FeTi4Sn3O16 in C2/m was studied in r2SCAN+U, where its ρ_calc equals 5.38 g cm⁻³.